Computed values

G0W0 with the Bethe-Salpeter equation (from r²SCAN) gives Ag2TeO3 in P21/c (remark: estimated for the indirect exciton, with the direct one at 3.17 eV) a calculated G0W0+BSE optical gap of 2.98 eV.

G0W0 with the Wannier-Mott model (from r²SCAN) predicts that BaSi2As2 in P42mc (remark: estimated for the indirect exciton, with the direct one at 1.12 eV, and with the binding by the Wannier-Mott model) has a calculated G0W0+BSE optical gap of 1.00 eV.